| compound | space group | case | functional | remark | result |
|---|---|---|---|---|---|
| Hf4ZrSTe9 | Cm, no. 8 | two-dimensional (2D) nanosheet, 2 layers | r²SCAN+D3(BJ)-ATM | - | average DOS within approximately ±0.2 eV of the Fermi level 0.147 states/eV per atom |
| Mo2SeTe3 | C2/m, no. 12 | two-dimensional (2D) nanosheet, 1 layer | r²SCAN+rVV10 | - | avg. NN distance r_NN 2.629 Å; distance between the outermost atomic planes 3.674 Å; unit-cell parameter a 3.482 Å; unit-cell edge length b 6.026 Å |
| Hf2VN3 | P-3m1 | - | optB88-vdW | doubtful | average DOS within approximately ±0.2 eV of the Fermi level 0.491 states/eV per atom |
| Sc5S6 | C2/m, no. 12 | In dopant on a Sc site (site 3 of 3), 1 in 15 | DFT-PBEsol | - | average DOS within approximately ±0.4 eV of the Fermi level 0.412 states/eV per atom |
| indium(III) telluride | P1, no. 1 | two-dimensional (2D) nanosheet, 3 layers | rVV10 | - | energy of cleavage 0.4 J/m^2 |
| Zn2Al3GaSe4S4 | P222 | - | DFT-PBEsol | - | reciprocal of the direction-averaged inverse hole effective mass 0.797 m0; Voigt–Reuss–Hill shear modulus 29.65 GPa; VRH-averaged elastic modulus E 74.85 GPa; highest zone-center phonon frequency of the computed cell 469.0 cm-1; ΔH_mix relative to ZnGa2Se2S2 (P-42m) and ZnAl2Se2S2 (P-42m) -8.993 meV/atom; ν (Hill average) 0.262 |
| NaCl-type cerium antimonide(001) slab | - | 9.4 Å film | DFT-PBEsol | - | work function Φ 3.6 eV |
| Sc2Ti2Ge2N(100) slab | I4/mmm, no. 139 | 8.0 Å film | DFT (LDA) | - | average DOS within approximately ±0.2 eV of the Fermi level 0.965 states/eV per atom |
| Y4N2STe2(110) slab | C2/m, no. 12 | 11.1 Å film | DFT-r2SCAN | - | computed min. direct gap 1.918 eV |
| Mg2LaZn4 | I4/mmm, no. 139 | - | DFT-r2SCAN | - | computed E_g 0.0 eV |
| Ca3AlO | Pm-3m | - | r²SCAN+rVV10 | - | average DOS within approximately ±0.4 eV of the Fermi level 0.523 states/eV per atom |
| Ca2CdI6 | C2/m | sheet, 1 layer | DFT (LDA) | - | computed E_g 2.7 eV |